Relaxed structures from a DFT study of Zr on Y's site next to interstitial H in Y2O3 (Ia-3); on the Y site with 6 O at 2.28 Å

They can include metastable forms, forms that only their symmetry keeps from distorting, and reference structures, such as a clean host or a free molecule. Many lattices were held, and may come from another functional. Learned potentials proposed many of the starting structures, and made any amorphous part.

A supercell with the defect (1 H, 96 O, 63 Y and 1 Zr atoms), relaxed in r2SCAN:
161
Lattice="0 -10.6089 -10.6089 -10.6089 10.6089 0 10.6089 0 -10.6089" pbc="T T T"
O 6.781 -6.681 -20.168
O 9.555 -9.158 -19.854
O 1.361 -1.1 -19.74
Y 7.61 -5.306 -18.564
Y -2.316 0 -18.554
Y 5.305 -2.65 -18.22
Y -0.006 2.638 -18.235
O 9.228 -6.349 -17.394
O 3.916 -4.267 -17.416
O 1.376 1.039 -17.406
O 6.346 -6.798 -17.286
O 1.049 -3.816 -17.32
O -1.031 -1.506 -17.271
O 6.793 -3.929 -16.964
O 3.813 -1.382 -16.959
O -1.49 1.38 -16.95
Y 7.959 -7.611 -15.911
Y 5.309 -5.3 -15.909
Y 2.654 -2.997 -15.917
Y -2.654 -2.309 -15.909
Y -0.002 0.001 -15.91
Y 2.655 2.308 -15.917
O 3.815 -6.68 -14.875
O -1.487 -3.924 -14.873
O 1.493 -1.378 -14.872
O -3.81 1.38 -14.87
O 9.096 -3.914 -14.821
O 4.253 -3.815 -14.54
O -4.257 -1.489 -14.528
O 6.359 -1.51 -14.52
O 1.04 1.507 -14.525
O -1.041 3.81 -14.499
O 3.932 -9.556 -14.427
O 6.696 -6.349 -14.412
O 1.379 -4.263 -14.431
O -1.378 -1.039 -14.413
O 3.923 1.041 -14.423
Y 5.305 -7.955 -13.606
Y 0 -2.651 -13.609
Y -2.305 -5.306 -13.262
Y 3 -5.307 -13.26
Y -2.996 0.006 -13.261
Y 2.302 0.004 -13.265
Y -2.281 5.283 -13.254
Y 7.676 -0.092 -13.189
Y 0.005 -7.95 -12.919
Y -5.294 -2.65 -12.916
Y 5.289 -2.647 -12.909
Y 0.015 2.653 -12.895
O 1.385 -6.344 -12.097
O -3.923 -4.267 -12.099
O 6.732 -4.252 -12.119
H 9.159 -1.504 -12.068
O -6.657 -1.038 -12.102
O 3.889 -1.04 -12.101
O -1.376 1.076 -12.107
O 4.265 -6.794 -11.988
O -1.039 -3.808 -11.992
O 1.031 -1.48 -11.991
O -4.253 1.499 -11.984
O 6.348 1.477 -11.976
O 4.23 3.804 -11.985
O 1.334 4.354 -12.011
O -0.872 6.6 -11.951
O 1.466 -9.25 -11.658
O 3.821 -3.926 -11.651
O -3.802 -1.377 -11.651
O 1.493 1.409 -11.652
O -1.496 -6.661 -11.645
O 6.669 -1.402 -11.595
O -1.399 3.948 -11.525
Y 10.502 -0.11 -10.717
Y -2.581 7.666 -10.708
Y 2.641 -7.627 -10.613
Y 0.001 -5.305 -10.611
Y 5.32 -5.29 -10.608
Y -2.651 -3.002 -10.612
Y -7.943 -2.31 -10.627
Y 2.647 -2.306 -10.609
Y -5.301 -0.001 -10.608
Y 0 -0.002 -10.609
Y 5.277 0.01 -10.606
Y -2.653 2.3 -10.587
Y 7.955 2.314 -10.607
Y 2.651 3.014 -10.598
Zr 0.003 5.29 -10.605
O 1.416 6.612 -9.678
O 1.493 -3.927 -9.566
O -1.491 -1.378 -9.584
O -6.799 1.372 -9.566
O 3.782 1.399 -9.551
O -3.819 3.92 -9.574
O -1.521 9.177 -9.46
O 0.944 3.88 -9.278
O 1.041 -6.799 -9.23
O -4.267 -3.816 -9.233
O -6.348 -1.494 -9.23
O 4.242 -1.493 -9.223
O -1.039 1.485 -9.232
O -1.311 6.227 -9.221
O -4.214 6.808 -9.244
O -1.383 -4.264 -9.119
O 1.374 -1.039 -9.124
O -3.92 1.047 -9.118
O 6.668 1.048 -9.104
O -6.683 4.265 -9.124
O 3.895 4.266 -9.117
Y -0.001 -2.656 -8.312
Y -5.315 2.65 -8.303
Y 5.299 2.652 -8.295
Y -0.012 7.951 -8.304
Y 2.305 -5.307 -7.955
Y -7.628 -0.012 -7.965
Y -2.305 -0.006 -7.96
Y 2.994 -0.004 -7.952
Y -2.999 5.299 -7.976
Y 2.293 5.313 -7.961
Y -0.024 2.659 -7.614
Y -5.295 7.952 -7.624
O -3.925 -1.043 -6.798
O 1.383 1.071 -6.825
O -1.384 4.275 -6.796
O -6.684 6.348 -6.795
O -3.929 9.559 -6.785
O 1.034 -3.815 -6.682
O -1.04 -1.491 -6.721
O -6.35 1.484 -6.686
O 4.264 1.487 -6.682
O -4.26 3.817 -6.694
O -1.49 1.395 -6.372
O 1.494 3.933 -6.383
O -3.805 6.679 -6.356
O 3.81 -1.381 -6.34
O -9.127 3.924 -6.344
Y -2.648 -2.299 -5.316
Y -5.288 0 -5.287
Y 0.01 0.006 -5.332
Y 2.656 2.314 -5.314
Y -2.661 2.986 -5.294
Y -10.604 5.319 -5.29
Y -5.307 5.302 -5.306
Y -0.006 5.304 -5.305
Y -7.973 7.616 -5.292
Y -5.306 10.605 -5.304
O 1.474 -1.372 -4.257
O -6.802 3.927 -4.253
O -3.804 1.367 -4.249
O -1.388 -0.995 -3.943
O 1.053 1.504 -3.941
O -1.041 3.822 -3.933
O -6.351 6.795 -3.918
O -3.928 4.258 -3.81
O -9.239 6.353 -3.806
Y -5.291 2.63 -2.99
Y -0.064 -2.571 -2.942
Y 2.321 0.009 -2.656
Y -7.619 5.33 -2.656
O -1.394 1.13 -1.508
O -9.461 9.105 -1.4
O -6.781 6.682 -1.041
Y -5.302 5.302 -0.003
